Calculated properties

bare (111)-oriented platinum surface, O atom (in O3Ru; bonded to Ru) of the adsorbed product of the step RuO4 → RuO3* + O*, areal coverage of 0.94 per square nanometer by r²SCAN ΔSCF on r²SCAN+rVV10 geometries (remark: its lab check passed, but had no case like this; the program warned about the relaxation's electronic state; the product may have lower forms) => E_B(O 1s) (E_F = 0, calibrated to one experimental line) 529.28 eV
Mo(110)-(2×1) with 0.5 ML of O in threefold hollow sites, surface O atom (bonded to 2 Mo, and to Hf of the adsorbate; 0.5 Å above the adsorbate-free surface's top heavy atom) beside the adsorbed product of the step HfCl4 → HfCl3* + Cl*, areal coverage of 0.89 per square nanometer by r²SCAN ΔSCF on r²SCAN+rVV10 geometries (remark: its lab check passed, but had no case like this; the product may have lower forms) => E_B(O 1s) (E_F = 0, calibrated to one experimental line) 530.39 eV
non-crystalline Al₂O₃ carrying 7.2 OH per nm² of surface, surface O atom (bonded to 3 Al; 2.8 Å below the surface's top heavy atom; O-Al 1.74 to 1.84 Å; one of 3 alike) by PBEsol ΔSCF on r²SCAN+rVV10 geometries (remark: one small patch, and a learned potential made the glass; the surface is metastable, as it has a lower form) => O 1s XPS binding energy on the vacuum scale with single-line experimental calibration 536.01 eV, binding energy offset of the oxygen 1s photoemission peak from the substrate's own peak -0.03 eV
bare monoclinic HfO2(-111), surface O atom (bonded to 3 Hf, and to Mo of the adsorbate; 1.2 Å below the adsorbate-free surface's top heavy atom) beside the adsorbed product of the step MoO2Cl2 → MoO2Cl* + Cl*, coverage 0.76 per nm² by PBEsol ΔSCF on r²SCAN+rVV10 geometries (remark: its lab check passed, but had no case like this; the product may have lower forms) => O 1s core-electron binding energy (CEBE) from the adsorbate-free substrate's vacuum level on a scale anchored to one measured line 535.77 eV, binding energy offset of the oxygen 1s photoemission peak from the substrate's own peak 0.12 eV
TiN(001)–amorphous HfO₂–TiN(001) junction, O atom (bonded to 3 Hf at 2.06 to 2.07 Å; 4.1 Å into the amorphous HfO2 from the electrode's outer plane) in a stack by PBEsol ΔSCF on r²SCAN geometries (remark: atoms' shifts narrowly missed their lab check; one small model of the interface; the stack has a lower, rebuilt form; the oxide's binding energies are probably too high) => E_B(O 1s) relative to E_F, calibrated to one measured peak 531.27 eV
non-crystalline InGaZnO₄ carrying 6.9 OH per nm² of surface, surface O atom (bonded to Ga and In, and to In of the adsorbate; 0.5 Å below the adsorbate-free surface's top heavy atom) beside the adsorbed product of the step O-In(acac)2* + H2O → O-In(OH)(acac)* + Hacac (earlier: In(acac)3 binds at O-H and loses acac as Hacac), areal coverage of 0.86 per square nanometer by PBEsol ΔSCF on r²SCAN+rVV10 geometries (remark: its lab check passed, but had no case like this; one small patch, and a learned potential made the glass; the surface is metastable, as it has a lower form; the product may have lower forms) => O 1s core-electron binding energy (CEBE) from the adsorbate-free substrate's vacuum level on a scale anchored to one measured line 534.92 eV, binding energy offset of the oxygen 1s photoemission peak from the substrate's own peak 0.28 eV
non-crystalline SiO₂ carrying 4.1 OH per nm² of surface, surface O atom (bonded to Si, and to Sn of the adsorbate; 0.4 Å below the adsorbate-free surface's top heavy atom) beside reacted Sn(NMe2)4 (turned into C8H25N4Sn (with H from the slab, on O)), areal coverage of 0.69 per square nanometer by PBEsol ΔSCF on r²SCAN+rVV10 geometries (remark: its lab check passed, but had no case like this; one small patch, and a learned potential made the glass; the surface is metastable, as it has a lower form; other products may be lower) => O 1s core-electron binding energy (CEBE) from the adsorbate-free substrate's vacuum level on a scale anchored to one measured line 536.40 eV, binding energy offset of the oxygen 1s photoemission peak from the substrate's own peak -1.76 eV
Si₀.₅Ge₀.₅(100) passivated with OH on the Si end and H on the Ge end of every dimer, switching sides from one dimer to the next in the row, O atom (bonded to Mo; one of 2 alike) of intact adsorbed MoO2Cl2, areal coverage of 0.82 per square nanometer by PBEsol ΔSCF on r²SCAN+rVV10 geometries (remark: its lab check passed, but had no case like this; one random arrangement of the alloy; at best metastable, as a reacted form is lower; less sure, as electrons probably drifted into a level that the hole pulls down) => O 1s core-electron binding energy (CEBE) from the adsorbate-free substrate's vacuum level on a scale anchored to one measured line 535.23 eV
clean RuAl(110), O atom (bonded to C, and to Ru of the surface; one of 2 alike) of intact adsorbed CoCp(CO)2, areal coverage of 1.00 per square nanometer by PBEsol ΔSCF on r²SCAN+rVV10 geometries (remark: its lab check passed, but had no case like this) => E_B(O 1s) (E_F = 0, calibrated to one experimental line) 531.01 eV
clean NiAl(110), O atom (in CO; bonded to C) of reacted Mo(CO)6 (split into C5MoO5 (on Al and Ni) and CO (on Ni)), areal coverage of 1.08 per square nanometer by r²SCAN ΔSCF on r²SCAN+rVV10 geometries (remark: its lab check passed, but had no case like this; other products may be lower) => E_B(O 1s) (E_F = 0, calibrated to one experimental line) 532.34 eV
bare Ge(100) p(2×2) surface with tilted dimers, O atom (bonded to H and C, and to Ge of the surface) of intact adsorbed iPrOH, areal coverage of 0.78 per square nanometer by PBEsol ΔSCF on r²SCAN+rVV10 geometries => O 1s core-electron binding energy (CEBE) from the adsorbate-free substrate's vacuum level on a scale anchored to one measured line 538.33 eV
bare (0001)-oriented ruthenium surface, O atom (in CHO2; bonded to H and C) of reacted HCOOH (split into CHO2 (on Ru) and H (on Ru)), areal coverage of 0.99 per square nanometer by RPBE ΔSCF on r²SCAN+rVV10 geometries (remark: other products may be lower) => E_B(O 1s) (E_F = 0, calibrated to one experimental line) 533.19 eV
hydroxylated anatase TiO₂(001) surface (4.7 terminal OH/nm²), surface O atom (bonded to Ti, and to Ti of the adsorbate; 0.3 Å above the adsorbate-free surface's top heavy atom) beside the adsorbed product of the step O-Ti(OiPr)3* + H2O → O-Ti(OH)(OiPr)2* + iPrOH (earlier: Ti(OiPr)4 binds at O-H and loses OiPr as iPrOH), areal coverage of 0.78 per square nanometer by HSE06 ΔSCF on r²SCAN+rVV10 geometries (remark: its lab check passed, but had no case like this; the real surface's full reconstruction is left out; the product may have lower forms) => O 1s core-electron binding energy (CEBE) from the adsorbate-free substrate's vacuum level on a scale anchored to one measured line 535.47 eV, binding energy offset of the oxygen 1s photoemission peak from the substrate's own peak -0.28 eV
bare MgO(100), surface O atom (bonded to 4 Mg, and to Zr of the adsorbate; 0.5 Å above the adsorbate-free surface's top heavy atom) beside intact adsorbed ZrCl4, coverage 0.71 per nm² by PBEsol ΔSCF on r²SCAN+rVV10 geometries (remark: its lab check passed, but had no case like this; a bond of the surface opens) => O 1s core-electron binding energy (CEBE) from the adsorbate-free substrate's vacuum level on a scale anchored to one measured line 535.78 eV, binding energy offset of the oxygen 1s photoemission peak from the substrate's own peak 1.74 eV
bare hexagonal La2O3(0001), surface O atom (bonded to 6 La; 2.1 Å below the surface's top heavy atom; one of 9 alike) by r²SCAN ΔSCF on r²SCAN+rVV10 geometries (remark: its lab check passed, but had no case like this; a little less sure, as it converged slowly) => O 1s XPS binding energy on the vacuum scale with single-line experimental calibration 532.89 eV
Si(100)-(2×1):H with H–Si–Si–H dimers, O atom (in C3CoNO4; bonded to N, and to Si of the surface) of reacted Co(CO)3(NO) (inserted into a surface Si-Si bond), areal coverage of 0.85 per square nanometer by r²SCAN ΔSCF on r²SCAN+rVV10 geometries (remark: its lab check passed, but had no case like this; other products may be lower; less sure, as electrons probably drifted into a level that the hole pulls down) => O 1s core-electron binding energy (CEBE) from the adsorbate-free substrate's vacuum level on a scale anchored to one measured line 536.49 eV
hydroxylated (-111) surface of monoclinic ZrO₂ with 4.5 bridging OH groups per nm², surface O atom (bonded to 2 H and Zr; donating an H bond to N; 0.7 Å above the adsorbate-free surface's top heavy atom) beside reacted benzotriazole (split into C6H4N3 (on Zr) and H (on O)), areal coverage of 0.75 per square nanometer by HSE06 ΔSCF on r²SCAN+rVV10 geometries (remark: its lab check passed, but had no case like this; other products may be lower) => O 1s core-electron binding energy (CEBE) from the adsorbate-free substrate's vacuum level on a scale anchored to one measured line 537.54 eV, binding energy offset of the oxygen 1s photoemission peak from the substrate's own peak 2.91 eV
bare Ir(111), O atom (in CO; bonded to C; one of 2 alike) of reacted Mo(CO)6 (split into C4MoO4 (on Ir) and 2 × CO (on Ir)), coverage 0.98 per nm² by r²SCAN ΔSCF on r²SCAN+rVV10 geometries (remark: its lab check passed, but had no case like this; other products may be lower) => E_B(O 1s) (E_F = 0, calibrated to one experimental line) 532.03 eV
gaseous carbonyl sulfide (COS), O atom (bonded to C), gas phase, single molecule by PBEsol ΔSCF on r²SCAN+rVV10 geometries => O 1s XPS binding energy on the vacuum scale with single-line experimental calibration 540.42 eV, O 1s BE shift from O with 2 bonded H neighbors in H₂O vapor 0.52 eV
bare (0001)-oriented cobalt surface, O atom (bonded to C, and to Co of the surface; one of 3 alike) of intact adsorbed Mo(CO)6, areal coverage of 1.19 per square nanometer by PBEsol ΔSCF on r²SCAN+rVV10 geometries (remark: its lab check passed, but had no case like this; at best metastable, as a reacted form is lower) => E_B(O 1s) (E_F = 0, calibrated to one experimental line) 530.92 eV
a-Al₂O₃ with Ru(0001) top and bottom electrodes, O atom (bonded to 1 Al at 1.75 Å and 3 Ru at 2.07 to 2.23 Å; 1.5 Å outside the electrode's outer plane) in a stack by r²SCAN ΔSCF (remark: atoms' shifts narrowly missed their lab check; one small model of the interface; the stack has a lower, rebuilt form; the oxide's binding energies are probably too high) => E_B(O 1s) relative to E_F, calibrated to one measured peak 530.49 eV